crystal  case  functional  remark  integral adsorption energy per F atom relative to gaseous HF − ½ H2, negative if exothermic [eV]
Rh(211) step surface with an atomic F adlayer  F coverage of 5.6 atoms/nm²  rev-vdW-DF2  this method missed its lab check on pure metals  -0.23